formula & symmetry & system & functional & remark & average nearest-neighbor outward relaxation at the defect site [angstrom] & largest atomic shift in the host crystal [angstrom] \\
\hline
Ta$_{2}$W$_{3}$Mo$_{3}$ & Pmm2 & neutral W on the Ta site (WTa) (next to 4 Mo, 4 Ta and 6 W), 32-atom simulation cell & DFT-r2SCAN & - & -0.011 & 0.022 \\
V5Al2C3 & R-3m & neutral C vacancy (site 2 of 2), 40-atom cell & DFT-r2SCAN & - & 0.021 & 0.059 \\
HfTi3N4 & I4/mmm & neutral N vacancy (next to 2 Hf and 4 Ti), 32-atom cell & DFT-r2SCAN & - & 0.033 & 0.059 \\
NaBa$_{3}$SbO$_{6}$ & R-3c & neutral Na on the Sb site (NaSb), 44-atom simulation cell & DFT-r2SCAN & - & 0.226 & 0.276 \\
SrMgIrGe2 & I-4m2 & neutral Ge-on-Ir antisite, 25-atom cell & DFT-r2SCAN & - & 0.147 & 0.150 \\
TiVFeCo & F-43m & neutral Co on the vanadium site (Co$_{\mathrm{V}}$), 32-atom simulation cell & DFT-r2SCAN & doubtful & -0.013 & 0.061 \\
Mg$_{2}$CuAs$_{2}$O$_{8}$ & P-1 & neutral Mg vacancy (VMg), 26-atom simulation cell & DFT-r2SCAN & - & 0.247 & 0.910 \\
VTaC$_{2}$ & P3 & neutral vanadium vacancy (Vac$_{\mathrm{V}}$) (6-fold site), 36-atom simulation cell & DFT-r2SCAN & - & 0.371 & 0.590 \\
CuI$_{2}$O$_{6}$ & P2$_{1}$/m & neutral Cu vacancy (VCu), 36-atom simulation cell & r²SCAN+D3(BJ) & - & 0.128 & 0.270 \\
Sr$_{3}$TaTi$_{2}$O$_{9}$ & P-3m1 & neutral Ta on the Ti site (TaTi), 45-atom simulation cell & DFT-r2SCAN & - & 0.003 & 0.070 \\
MoCuAl$_{2}$ & Cmmm & neutral Mo vacancy (VMo), 32-atom simulation cell & DFT-r2SCAN & - & -0.026 & 0.057 \\
MgTa$_{3}$Fe$_{8}$ & P3m1 & neutral Ta vacancy (VTa) (next to 12 Fe, 1 Mg and 3 Ta), 36-atom simulation cell & DFT-PBEsol & - & -0.035 & 0.221 \\
Ti$_{2}$WNb$_{2}$C$_{5}$ & R3m & neutral Ti vacancy (VTi) (site 2 of 2), 40-atom simulation cell & DFT-r2SCAN & - & 0.057 & 0.159 \\
Hf7ZrN8 & P-1 & neutral Hf vacancy (site 1 of 4), 32-atom cell & DFT-r2SCAN & - & 0.098 & 0.138 \\
Bi$_{3}$SbSeTe$_{5}$ & Cm & neutral Bi vacancy (VBi) (site 1 of 3), 30-atom simulation cell & r²SCAN+D3(BJ) & - & -0.004 & 0.566 \\
Ru$_{4}$Zn$_{2}$SnGe & P4/mmm & neutral Zn on the Ge site (ZnGe), 32-atom simulation cell & DFT-r2SCAN & - & 0.055 & 0.073 \\
Mg$_{3}$HfNi$_{8}$ & Cm & neutral Ni on the Mg site (NiMg) (next to 3 Hf, 1 Mg and 12 Ni), 36-atom simulation cell & DFT-r2SCAN & - & -0.039 & 0.181 \\
LaHCl$_{2}$ & R3m & neutral La vacancy (VLa), 28-atom simulation cell & rVV10 & - & -0.689 & 2.332 \\
Mn2FeInN & P4/mmm & neutral In vacancy, 30-atom cell & DFT-r2SCAN & - & -0.052 & 0.175 \\
FeCoNi$_{4}$S$_{8}$ & I-4m2 & neutral S vacancy (VS) (next to 1 Co and 3 Ni), 28-atom simulation cell & DFT-r2SCAN & - & 0.129 & 0.270 \\
ZrIn$_{6}$ & Fm-3m & neutral In vacancy (VIn), 28-atom simulation cell & DFT-r2SCAN & - & -0.073 & 0.140 \\
TiWCoPt & Pmmm & neutral Co vacancy, 32-atom cell & DFT-r2SCAN & - & 0.012 & 0.107 \\
La$_{2}$Y$_{2}$Sn$_{2}$O & I4/mmm & neutral Sn on the Y site (SnY), 35-atom simulation cell & DFT-r2SCAN & - & 0.194 & 0.194 \\
MgV2Ga4 & I4/mmm & neutral Mg vacancy, 28-atom cell & DFT-r2SCAN & - & -0.370 & 0.370 \\